Simulation summary

Formula & Space group & Case & Method & Remark & Result \\
\hline
vacancy-ordered double perovskite SnCs2Cl6 & - & -2% biaxial strain in the (110) plane & PET-OMAD-S (machine-learned potential) & - & ΔE vs. the undeformed cell 1.878 meV atom⁻¹; avg. in-plane stress (+ = tension) -0.488 GPa \\
Sn2Ba2Se3Te3 & Cm & - & MACE-MPA-0 (machine-learned potential) & doubtful: it relaxed to a cell whose proportions differ from the given one's by over 8% & lowest zone-centre optic mode frequency (negative when imaginary) -45.78 1/cm \\